Rh3Pt (space group #65) was studied in GGA-PBEsol, where its density of states within about 0.2 eV of the Fermi energy equals 1.484 states/eV per atom, its ⟨v_F⟩ equals 4.167 10⁵ m/s, its orientationally averaged unscreened plasma frequency equals 8.940 eV, its bulk resistivity × MFP, directional mean equals 3.538 10⁻¹⁶ Ω m² and its structural energy difference relative to the I4/mmm form equals 13.41 meV per atom.